Computed values

Q: What does PET-OMAD-S (machine-learned potential) give for LiSbS (C2/m) (at 3 GPa)?
A: The wavenumber of the lowest-lying optical phonon at the Brillouin zone centre (negative if imaginary) is 95.76 cm^-1.

Task: estimate the HSE06 result for Ca3AsBrCl2 (P4/mmm).
Answer: wavenumber of the lowest-lying optical phonon at the Brillouin zone centre (negative if imaginary) 38.62 cm^-1

Task: estimate the vdW-DF2 result for trigonal Ca2SF2 (P-3m1) (+4.5% shear strain between [0001] and [1-100]).
Answer: wavenumber of the lowest-lying optical phonon at the Brillouin zone centre (negative if imaginary) 140.5 cm^-1

Task: estimate the PET-OMat-S (machine-learned potential) result for orthorhombic Hf2TiCoV4Ge4 (Amm2) (at 15 GPa).
Answer: wavenumber of the lowest-lying optical phonon at the Brillouin zone centre (negative if imaginary) 72.75 cm^-1